formula  space group  system  functional  remark  result
Au4In3Sn  Pmm2, orthorhombic  uniaxial [001] strain of -2.4%  PBE+D3  -  electronic density of states near the Fermi level (within about 0.2 eV) 0.325 states/eV per atom
TaPt2Te6  C2/m, monoclinic  pressure: 4.5 GPa  r2SCAN+rVV10  -  electronic density of states near the Fermi level (within about 0.2 eV) 0.441 states/eV per atom
B2 NiAl  Pm-3m  +2% uniaxial strain along [111], other dimensions held  DFT-LDA  -  electronic density of states near the Fermi level (within about 0.2 eV) 0.401 states/eV per atom; average Fermi velocity 7.188 10⁵ m/s; strain energy 5.561 meV atom⁻¹; uniaxial stress (tension positive) 7.247 GPa
CoRu3Si4  Pm, monoclinic  pressure: 8 GPa  r²SCAN  -  electronic density of states near the Fermi level (within about 0.2 eV) 0.520 states/eV per atom; electron spin polarization in an energy window around E_F -18.91 %; maximum site-projected spin moment 0.831 Bohr magnetons
Ag2CuSn  P3m1, trigonal  pressure: 2.5 GPa  r²SCAN  doubtful: the k-mesh, or the interpolation on it, may be too coarse  electronic density of states near the Fermi level (within about 0.2 eV) 0.331 states/eV per atom; average Fermi velocity 9.587 10⁵ m/s
RuMo2Al  Fm-3m, cubic  in the RuCo2Al lattice  GGA-PBE  -  electronic density of states near the Fermi level (within about 0.2 eV) 0.950 states/eV per atom; average Fermi velocity 4.344 10⁵ m/s
Pd3GaBiS2  R-3m, rhombohedral  biaxially strained by +3% in the (10-10) plane  GGA-PBEsol  -  electronic density of states near the Fermi level (within about 0.2 eV) 0.421 states/eV per atom
MgLi2  Fd-3m, cubic  -  GGA-PBEsol  -  electronic density of states near the Fermi level (within about 0.2 eV) 0.532 states/eV per atom
TiVO4  Cmmm, orthorhombic  uniaxial [001] strain of +0.5%  GGA-PBEsol  -  electronic density of states near the Fermi level (within about 0.2 eV) 0.478 states/eV per atom; electron spin polarization in an energy window around E_F 98.13 %; maximum site-projected spin moment 0.737 Bohr magnetons; strain energy 0.315 meV atom⁻¹; uniaxial stress (tension positive) 1.936 GPa
ordered Hf0.6Zr0.4N  Immm, orthorhombic  -  GGA-PBE  -  electronic density of states near the Fermi level (within about 0.2 eV) 0.289 states/eV per atom
CuAu3  Pm-3m  -  SCAN  doubtful  electronic density of states near the Fermi level (within about 0.2 eV) 0.315 states/eV per atom; average Fermi velocity 8.375 10⁵ m/s
NiAg  P-6m2  -  GGA-PBEsol  doubtful  electronic density of states near the Fermi level (within about 0.2 eV) 0.994 states/eV per atom; electron spin polarization in an energy window around E_F -47.92 %
MgPdF4  Cmmm, orthorhombic  -  GGA-PBEsol  -  electronic density of states near the Fermi level (within about 0.2 eV) 0.791 states/eV per atom
HfMo2  Fd-3m, cubic  -  GGA-PBEsol  -  electronic density of states near the Fermi level (within about 0.2 eV) 0.522 states/eV per atom
TaMo5  Cmmm  +2% biaxial strain in the (001) plane  RPBE  doubtful: the average over energy may be far from the value at the Fermi level itself, and can even change the other way  electronic density of states near the Fermi level (within about 0.2 eV) 0.551 states/eV per atom
TiIrGe2  Pmn2_1, orthorhombic  in the TiNiGe2 lattice  DFT-LDA  -  electronic density of states near the Fermi level (within about 0.2 eV) 0.519 states/eV per atom
EuSiN2  P3m1  -  GGA-PBE  doubtful  electronic density of states near the Fermi level (within about 0.2 eV) 0.336 states/eV per atom; electron spin polarization in an energy window around E_F 84.87 %
ordered In0.5Ga0.5AlSe3  P-3m1, trigonal  biaxially strained by +3% in the (10-10) plane  vdW-DF-cx  -  electronic density of states near the Fermi level (within about 0.2 eV) 0.385 states/eV per atom
B1 SnC  -  -  WC  -  electronic density of states near the Fermi level (within about 0.2 eV) 0.426 states/eV per atom; average Fermi velocity 6.614 10⁵ m/s
InCu3O2  R-3m, rhombohedral  +3.6% biaxial strain parallel to (0001), zero out-of-plane strain  r²SCAN  doubtful  electronic density of states near the Fermi level (within about 0.2 eV) 0.021 states/eV per atom
Fe3Co2Mn  P4/mmm, tetragonal  -  GGA-PBE  -  electronic density of states near the Fermi level (within about 0.2 eV) 0.823 states/eV per atom; electron spin polarization in an energy window around E_F 16.21 %; maximum site-projected spin moment 2.814 Bohr magnetons
FeB-type TiSi  -  biaxially strained by +2.4% in the (100) plane  GGA-PBE  -  electronic density of states near the Fermi level (within about 0.2 eV) 0.332 states/eV per atom; strain energy 13.32 meV atom⁻¹; average in-plane stress (σ_xx + σ_yy)/2 (tensile > 0) 6.235 GPa
rock-salt TiC  -  -  DFT-LDA  -  electronic density of states near the Fermi level (within about 0.2 eV) 0.146 states/eV per atom
Nb2Ru3Co3  P-4m2, tetragonal  uniaxial [100] strain of -0.5%  RPBE  -  electronic density of states near the Fermi level (within about 0.2 eV) 1.092 states/eV per atom
CuNiAuZn  F-43m, cubic  in the PdNiAuZn lattice  r²SCAN  -  electronic density of states near the Fermi level (within about 0.2 eV) 0.446 states/eV per atom; average Fermi velocity 7.558 10⁵ m/s; maximum site-projected spin moment 0.000 Bohr magnetons
Cu2Sb2Te5  P-3m1  -  r2SCAN+rVV10  doubtful  electronic density of states near the Fermi level (within about 0.2 eV) 0.625 states/eV per atom
Sr2PbRuO6  I4/m, tetragonal  -  SCAN  -  electronic density of states near the Fermi level (within about 0.2 eV) 0.989 states/eV per atom; maximum site-projected spin moment 0.001 Bohr magnetons
LiCu2  I4/mmm, tetragonal  -  vdW-DF-C09  -  electronic density of states near the Fermi level (within about 0.2 eV) 0.313 states/eV per atom
C15 CaNi2  Fd-3m  -1.2% biaxial strain in the (001) plane  DFT-LDA  -  electronic density of states near the Fermi level (within about 0.2 eV) 0.907 states/eV per atom; strain energy 2.091 meV atom⁻¹; average in-plane stress (σ_xx + σ_yy)/2 (tensile > 0) -2.025 GPa
ZrCl3  P63/mcm  -  DFT-LDA  doubtful  electronic density of states near the Fermi level (within about 0.2 eV) 0.409 states/eV per atom
Pd2Ni2AuIn5  Pm, monoclinic  biaxially strained by +1% in the (001) plane  GGA-PBEsol  doubtful  electronic density of states near the Fermi level (within about 0.2 eV) 0.410 states/eV per atom; strain energy 1.593 meV atom⁻¹
CoCu  R-3m, rhombohedral  uniaxial [11-20] strain of -1.5%  DFT-LDA  -  electronic density of states near the Fermi level (within about 0.2 eV) 1.057 states/eV per atom; average Fermi velocity 3.262 10⁵ m/s; electron spin polarization in an energy window around E_F -65.41 %; maximum site-projected spin moment 1.550 Bohr magnetons